DFT results

ZnAl2Zr7N11 in #6 was studied in DFT (r2SCAN), where its net spin moment equals 0.00 μB per atom.
Within r2SCAN+rVV10, (SF3)(BF4) in #197 is found to have a net spin moment of 0.00 μB per atom.
Zr3B3N in #63 was studied in DFT-PBEsol, where its net spin moment equals 0.00 μB per atom.
CdNiPtO4 in #91 was studied in r2SCAN+U, where its net spin moment equals 0.00 μB per atom.
ReOs2GaGe4 in #34 was studied in DFT (r2SCAN), where its net spin moment equals 0.00 μB per atom.
VB4 in #58 was studied in DFT (r2SCAN), where its net spin moment equals 0.00 μB per atom.
La12TiV13O42 in #1 was studied in DFT (r2SCAN) (remark: the magnetic order is undecided), where its net spin moment equals 0.01 μB per atom.
Within DFT (r2SCAN), MoPt2-type CrNi2 in #71 is found to have a net spin moment of 0.00 μB per atom.
Within DFT (r2SCAN), NbC6 in #166 is found to have a net spin moment of 0.00 μB per atom.
Mg4P6N12Te in I-43m was studied in DFT (r2SCAN), where its net spin moment equals 0.00 μB per atom.
NaCuAl2Te4 in Pc was studied in r2SCAN+rVV10, where its net spin moment equals 0.00 μB per atom.
Within DFT (r2SCAN), BePt4S5 in #119 is found to have a net spin moment of 0.00 μB per atom.
Within DFT (r2SCAN), GaAl2N3 in Pnnm is found to have a net spin moment of 0.00 μB per atom.
Hg2Cd2GeS6 in Cc was studied in r2SCAN+rVV10, where its net spin moment equals 0.00 μB per atom.
La4As3 in #220 was studied in r2SCAN+rVV10, where its net spin moment equals 0.00 μB per atom.
Within DFT (r2SCAN), MgO in #194 is found to have a net spin moment of 0.00 μB per atom.
O3-NaScO2 in #166 was studied in hybrid DFT (HSE06), where its net spin moment equals 0.00 μB per atom.
Sr4V3C3Cl4F4 in #63 was studied in DFT (r2SCAN), where its net spin moment equals 0.00 μB per atom.
Within r2SCAN+rVV10, Al6Sb4Te3 in #146 is found to have a net spin moment of 0.00 μB per atom.
Hg2Zn5Se5 in #6 was studied in r2SCAN+rVV10, where its net spin moment equals 0.00 μB per atom.
NaBa2SiO4F in I4/mcm was studied in DFT (r2SCAN), where its net spin moment equals 0.00 μB per atom.
Within DFT (r2SCAN), PrNiSbO6 in P312 (remark: 4f moments left out) is found to have a net spin moment of 0.00 μB per atom.
Ba3Ag in #62 was studied in DFT (r2SCAN) (remark: the magnetic order is undecided), where its net spin moment equals 0.22 μB per atom.
Within DFT (r2SCAN), Nb6GaGe in #200 is found to have a net spin moment of 0.00 μB per atom.